Calculations on an In atom (neighbours O at 2.11, 2.12, 2.14, 2.23, 2.29 and 2.32 Å; nearest metal Ga at 3.07 Å; 5.43 Å from the defect) at an O vacancy (charge +1; the missing O was bonded to 3 In; nearest metals In at 2.1 Å, In at 2.3 Å, In at 2.4 Å, Ga at 3.6 Å and Zn at 3.7 Å) in amorphous InGaZnO4 of low density (5.53 g/cm³) with r²SCAN (remark: not checked against measurements; a learned potential made the glass; this method's Ga and In couplings were 30 to 70% too small in two measured radicals; the isotropic part lacks core polarization; this form is never the stable one in HSE06) yield an isotropic hyperfine constant A_iso of ¹¹⁵In of 126 MHz, a ¹¹⁵In hyperfine interaction along the principal axis of weakest coupling of 124 MHz, a ¹¹⁵In HFCC (intermediate-magnitude principal component) of 124 MHz and a ¹¹⁵In hyperfine interaction along the principal axis of strongest coupling of 129 MHz.
With a mean-field microkinetic model on r2SCAN+rVV10//rev-vdW-DF2 (worse than guessing on published processes), we obtain for thermal ALD of Mo on Mo(110) from MoO2I2, then B2H6 (doses: 10 Pa for 2 s then 100 Pa for 10 s, with 5 s purges) (remark: this model missed its lab check; saturation is unsure, as dense layers rebuild the surface; no growth of Mo, with solid B6O favoured; that may be false, as this functional puts deposition too far uphill; not yet steady) a net Mo GPC at 200 °C of 0.011 atoms/nm².
With PBE0-D3(BJ)//ωB97X-D3(BJ), we obtain for the gas-phase dissociative ionization e⁻ + Ge(OMe)4 → Ge(OMe)3 + OCH3⁺ (rearranged) + 2 e⁻ (remark: not checked against measurements) a thermodynamic energy threshold E_thr at 0 K of 10.98 eV.
With harmonic transition-state theory on r2SCAN+rVV10//rev-vdW-DF2, we obtain for the reaction Ir(acac)2* → Ir(CH3C(O)CHC(CH2)O)(acac)* + H* on Si-terminated IrSi(011) (axes b < a < c) (acac: acetylacetonate) (remark: the same calculation in rev-vdW-DF2 missed its lab check on barriers) a 200 °C forward rate constant, log10(k/s⁻¹) of 7.8, a 300 °C forward rate constant, log10(k/s⁻¹) of 8.5, a 400 °C forward rate constant, log10(k/s⁻¹) of 9.0 and a log10 of the site-normalized backward rate constant in s⁻¹ at unit coverages, 300 °C of 6.8.